We ran HSE06 hybrid DFT on tetragonal PbO (No. 129) and found that its calculated energy gap is 2.60 eV. In the lab, it shows a band gap of 1.96 eV (α, direct).

We ran HSE06 hybrid DFT on tetragonal MgAl₂GeN₄ (No. 121) and found that its calculated energy gap is 4.71 eV.